## tetragonal Sc4SiSe3 in I4/mmm
BEEF-vdW results
remark: doubtful: it includes the strain energy of another functional's geometry
E_f: -1.40 eV/atom

## monoclinic K2Ir2Te3Se in Cm
DFT (r2SCAN) results
E_f: -0.66 eV/atom

## monoclinic BS2 in P2_1/c
mBEEF results
remark: doubtful: it includes the strain energy of another functional's geometry
E_f: -0.49 eV/atom

## orthorhombic CrPt5 in Cmmm
DFT-PBEsol results
E_f: -0.17 eV/atom

## monoclinic Mg6STeSe4 in C2/m
hybrid DFT (HSE06) results
E_f: -1.33 eV/atom

## tetragonal MnAl3 in P4_2/mnm
DFT-PBEsol results
E_f: -0.20 eV/atom
experiment: MnAl3 (phase not stated): formation enthalpy -15.3 kcal/mol (298 K)

## monoclinic Rh5Cu in C2/m
AM05 results
remark: doubtful: it includes the strain energy of another functional's geometry
E_f: 0.08 eV/atom

## tetragonal Sr4BiP2 in I-42d
SCAN results
remark: doubtful: it includes the strain energy of another functional's geometry
E_f: -1.10 eV/atom

## tetragonal ScCr2Ga4 in I4/mmm
r2SCAN+rVV10 results
remark: doubtful: it includes the strain energy of another functional's geometry
E_f: -0.25 eV/atom

## rhombohedral ordered Hg0.6Zn0.4Te in R3m
SevenNet-0+D3(BJ) (machine-learned potential) results
E_f: -0.21 eV/atom

## orthorhombic V16ON in Cmmm
r2SCAN+D3(BJ) results
E_f: -0.48 eV/atom

## MgHg2Te3 in Cmc21
TM results
remark: doubtful: it includes the strain energy of another functional's geometry
E_f: -0.31 eV/atom

## monoclinic Ir5Pt3Ni2 in Cm
SevenNet-l3i5 (machine-learned potential) results
E_f: 0.06 eV/atom

## tetragonal K3OBr in P4/mbm
SevenNet-0 (machine-learned potential) results
E_f: -1.40 eV/atom

## monoclinic Y2TiMnGa2B in Cm
DFT (LDA) results
remark: doubtful: it includes the strain energy of another functional's geometry
E_f: -0.30 eV/atom

## tetragonal LaAgGa2Al in I-4m2
SG4 results
E_f: -0.56 eV/atom